Compound, Symmetry, Case, Theory, Remark, Calculated surface gap [eV]
orthorhombic LaNiB3O7(221) slab, "Cmme, No. 67", "terminated by 2 O, with B beneath", r2SCAN+U, -, 3.03
Ba6PtRu2O12Cl2, P-3m1, "(01-11) surface, ending in O over Ba and BaO2Cl", r²SCAN, -, 1.13
rhombohedral La6IrO12(10-11) slab, "R-3, No. 148", "O-terminated, with LaO beneath", r²SCAN, -, 0.84
AgAuF4, I4/mcm, "(001) surface, ending in half a plane of Ag over 2 F", r²SCAN, -, 1.28
Y3GaS6, Cmc21, "(110) surface, ending in S over Y", r²SCAN, -, 2.50
tetragonal BaGaAlSe4(110) slab, "P4/nbm, No. 125", "terminated by half a layer of Ba, with Se beneath", r2SCAN+rVV10, -, 2.36
orthorhombic Ba2CuF6(311) slab, "Cmce, No. 64", "F-terminated, with 2 F beneath", r²SCAN, -, 1.65
cubic Rb2B12H12(111) slab, "Fm-3, No. 202", "terminated by 3 H, with Rb beneath", r²SCAN, -, 6.02
trigonal Pd3P2S8(0001) slab, "P-3m1, No. 164", "S-terminated, with P beneath", r2SCAN+rVV10, -, 1.69
hexagonal Y3MnGaS7(11-20) slab, "P6_3, No. 173", "Y-terminated, with YS2 beneath", r²SCAN, -, 1.69
MoMn2P12, C2/c, "(20-1) surface, ending in P over P, P and P", r²SCAN, -, 0.00
tetragonal PaCl4(101) slab, "I4_1/amd, No. 141", "Cl-terminated, with Cl and 2 Cl beneath", r2SCAN+rVV10, -, 0.49
rhombohedral GaF3(11-20) slab, -, "terminated by 2 F, with F beneath", r²SCAN, -, 4.36
monoclinic AgBO2(010) slab, "Cc, No. 9", "Ag-terminated, with O beneath", r²SCAN, -, 1.69
orthorhombic Sr3P4(010) slab, "Fdd2, No. 43", "SrP-terminated, with SrP2 beneath", r2SCAN+rVV10, -, 0.96
orthorhombic BaCuScSe3(130) slab, "Cmcm, No. 63", "Cu-terminated, with Ba beneath", r²SCAN, -, 0.87
orthorhombic Ba3MgGeN4(100) slab, "Pnna, No. 52", "terminated by 2 Ba, with 2 N and 2 N beneath", r²SCAN, "The ionisation energy lies outside the usual range, so it may be wrong", 0.24
monoclinic K3Ta2S11(001) slab, "C2/c, No. 15", "terminated by KS (out of KS2), with S (out of KS2), K, 2 S, KS, Ta2S2, 2 S, 4 S, 2 S, Ta2S2, KS, 2 S, K, KS2, KS2 and K beneath", r2SCAN+rVV10, -, 1.79
alpha-Ga4GeO8, C2/m, "(20-1) surface, ending in O over Ga", r²SCAN, -, 2.07
cubic Cs3SbO3(110) slab, "P2_13, No. 198", "O-terminated, with CsO2 beneath", r2SCAN+rVV10, -, 2.82
orthorhombic Ba2ZnF6(110) slab, "Cmce, No. 64", "F-terminated, with Ba beneath", r²SCAN, -, 5.55
cubic LaScF6(110) slab, "Fm-3m, No. 225", "terminated by 2 F, with LaScF2 beneath", r²SCAN, -, 4.14
Sr6Te3SeS2, C2/m, "(10-1) surface, ending in Sr6Te3SeS2 over Sr6Te3SeS2", r2SCAN+rVV10, -, 2.03
NiV2O6, C2/c, "(11-1) surface, ending in O over V", r2SCAN+U, -, 2.47
NaVSi2O6 pyroxene(11-1) slab, -, "NaO-terminated, with Si beneath", r2SCAN+U, -, 1.24
monoclinic C6H15NO8(101) slab, "P2_1, No. 4", "terminated by H (out of 3 H), with HO, H, O, 2 H (out of 3 H) and N beneath", r2SCAN+rVV10, -, 4.77
Fe(SO4)F, C2/c, "(001) surface, ending in half a plane of Fe over O", r2SCAN+U, -, 2.20
tetragonal Pb3O4(110) slab, "P4_2/mbc, No. 135", "Pb-terminated, with O beneath", r²SCAN, -, 1.52
orthorhombic Sc2ZrMoO8(010) slab, "Cmmm, No. 65", "terminated by 2 O, with Sc2ZrMoO4 beneath", r²SCAN, -, 1.80
orthorhombic MgW2O6(210) slab, "Pmn2_1, No. 31", "O-terminated, with O and W2O beneath", r2SCAN+U, -, 0.83
hexagonal CuH(21-30) slab, "P6_3mc, No. 186", "CuH-terminated, with CuH beneath", r²SCAN, -, 0.62
orthorhombic La2HfSe5(100) slab, "Pnma, No. 62", "Se-terminated, with Se and 2 La beneath", r²SCAN, -, 1.10